Benchmark for YPb3 (Pm-3m)

Band gap: measured: 0 eV (L1_2, a metal, no gap) | calculated: GW (G0W0@PBE) 0.00 eV; PBEsol 0.00 eV; LDA 0.00 eV; AM05 0.00 eV; r2SCAN 0.00 eV; PBE 0.00 eV; LDA (VWN) 0.00 eV; LAK 0.00 eV; PW91 0.00 eV; r2SCAN+rVV10 0.00 eV; optB88-vdW 0.00 eV; vdW-DF-cx 0.00 eV; HSE06 0.00 eV; rSCAN 0.00 eV